DFT-PBEsol predicts that the band of the Si-Si stretch of SiH2 bonded to Cl and Si (mixed with the motion of the slab's own bonds; one mode per cell) at the reacting site after the step SiH2Cl2(g) → SiH2Cl* + Cl* (at two neighbouring top atoms (bare Si and bare Si)) on otherwise H-covered Si(111) (1.2 nm² cell) (remark: not checked against measurements; the product may have lower forms; less sure, as it couples to atoms that were held; rough, from few k-points) has an infrared intensity (per cell, summed over both in-plane directions) of 3.1 km/mol.

r2SCAN+rVV10 gives the band of the symmetric C-H stretch of CH3 bonded to N (one mode per cell) at the reacting site after the step SiMe3(NMe2) → SiMe3* + NMe2* on Mo(110)-(2×1)-O with O in threefold hollows at half-monolayer coverage (1.1 nm² surface cell) (remark: not checked against measurements; the product may have lower forms) an infrared intensity (per cell, field normal to the surface) of 5.8 km/mol.

r2SCAN+rVV10 predicts that the band of the Ga-O stretch of O bonded to Ga and Si (one mode per cell) at the reacting site after the step O-Si(SiCl3)Cl2* + H2O → O-Si(SiCl3)Cl(OH)* + HCl (earlier: Si2Cl6 binds at O-H and loses Cl as HCl; SiCl3 = trichlorosilyl) on amorphous InGaZnO4 surface model (OH coverage = 6.9 nm⁻²) (1.2 nm² surface cell) (remark: not checked against measurements; one small patch, and a learned potential made the glass; the product may have lower forms) has an infrared intensity (per cell, field normal to the surface) of 22 km/mol.

r2SCAN+rVV10 predicts that the band of the rock of CH3 bonded to N (mixed with the rock of CH3 bonded to C; the lower in wavenumber of 2 such; 6 modes per cell) at the reacting site after the step Si-H* + Hf(NEtMe)4 → Si-Hf(NEtMe)3* + HNEtMe on hydrogen-covered (100) face of Si0.5Ge0.5 (2×1 phase, one H bound to each dimer atom) (1.2 nm² surface cell) (remark: not checked against measurements; one random arrangement of the alloy; the product may have lower forms) has an infrared intensity (per cell, field normal to the surface) of 10 km/mol.

rev-vdW-DF2 gives the band of the C-H stretch of CH2 bonded to C and N (the higher in wavenumber of 2 such; one mode per cell) at the reacting site after the step Ge-H* + Hf(NEtMe)4 → Ge-Hf(NEtMe)3* + HNEtMe on Ge(100)-(2×1), with one H on each dimer atom (1.3 nm² cell) (remark: not checked against measurements; the product may have lower forms) an infrared intensity (per cell, field normal to the surface) of 0.0 km/mol.

DFT-PBEsol predicts that the band of the C-C stretch of CH bonded to two C and Hf (the higher in wavenumber of 2 such; 2 modes per cell) at the reacting site before the step O-Hf(C5H5)(OH)2* + H2O → O-Hf(OH)3* + CpH (earlier: HfCp(NMe2)3 binds at O-H and loses NMe2 as HNMe2, then H2O replaces the grafted group's NMe2 with OH, releasing HNMe2 (twice)) on OH-terminated α-cristobalite SiO2(101) with 4.9 single Si-OH groups per nm² (1.6 nm² surface cell) (remark: not checked against measurements; rough, from few k-points) has an infrared intensity (per cell, summed over both in-plane directions) of 0.4 km/mol.

DFT-PBEsol predicts that the band of the bend of NH bonded to two Si (mixed with the antisymmetric Si-N stretch of NH bonded to two Si; one mode per cell) at the reacting site after the step O-H* + Hf(NMe2)4 → O-Hf(NMe2)3* + HNMe2 on β-Si3N4(0001) surface terminated with 6.0 OH and 6.0 NH per nm² (1.5 nm² surface cell) (remark: not checked against measurements; the product may have lower forms) has an infrared intensity (per cell, field normal to the surface) of 3.1 km/mol.

DFT-PBEsol predicts that the band of the bend of OH bonded to two Hf (the highest in wavenumber of 4 such; one mode per cell) at the reacting site after the step O-H* + SiCl4 → O-SiCl3* + HCl on (-111) facet of monoclinic HfO2 hydroxylated to 2.3 terminal and 2.3 bridging OH sites per nm² (1.3 nm² surface cell) (remark: not checked against measurements; the product may have lower forms) has an infrared intensity (per cell, field normal to the surface) of 1.3 km/mol.

rev-vdW-DF2 gives the band of the bend of CH bonded to two C and Ru (mixed with the bend of NH bonded to C and Ru; C-C stretch of CH bonded to two C and Ru; the 4th highest in wavenumber of 7 such; 3 modes per cell) at the reacting site after the step aniline → NHPh* + H* (aniline dissociates at a bond to H) on clean Ru(0001) (1.0 nm² surface cell) (remark: not checked against measurements; the product may have lower forms) an infrared intensity (per cell, field normal to the surface) of 0.8 km/mol.

r2SCAN+rVV10 predicts that the band of the rock of CH2 bonded to C and Ru (mixed with the twist of CH2 bonded to C and Ru; the 2nd highest in wavenumber of 3 such; one mode per cell) at the reacting site after the step Ru(dmbd)(CO)3 → Ru(dmbd)(CO)2* + CO (dmbd = 2,3-dimethylbutadiene) on hydroxylated α-Al2O3(0001) (15.3 bridging OH/nm²) (1.4 nm² surface cell) (remark: not checked against measurements; the product may have lower forms) has an infrared intensity (per cell, field normal to the surface) of 0.0 km/mol.

r2SCAN+rVV10 predicts that the band of the Ir-F stretch of F bonded to Ir (mixed with the skeletal bend at B bonded to two F and Ir; one mode per cell) at the reacting site before the step F* + BF2* → BF3 (earlier: BF3 dissociates at its bond to F) on clean Ir(111) (1.0 nm² surface cell) (remark: not checked against measurements) has an infrared intensity (per cell, field normal to the surface) of 3.7 km/mol.

r2SCAN+rVV10 gives the band of the torsion of OH bonded to Ga (mixed with the Ga-O stretch of OH bonded to Ga; the highest in wavenumber of 4 such; one mode per cell) on GaN(0001) with three OH and one H2O per four surface Ga atoms (one adsorbate on each) (1.0 nm² surface cell) (remark: not checked against measurements; the slab has an unscreened polarization field) an infrared intensity (per cell, field normal to the surface) of 38 km/mol.